| crystal | symmetry | system | functional | distance from the Ga atom to its nearest neighbour, S (charge 0) [Å] | displacement of the Ga atom from the lattice site (charge 0) [Å] | distance from the Ga atom to its nearest neighbour, S (charge -2) [Å] | displacement of the Ga atom from the lattice site (charge -2) [Å] |
|---|---|---|---|---|---|---|---|
| stibnite antimony sulfide | #62 | Sb-site Ga, on the 4c site with 5 S neighbours at a mean 2.70 Å | r2SCAN+rVV10 | 2.26 | 0.64 | 2.68 | 0.29 |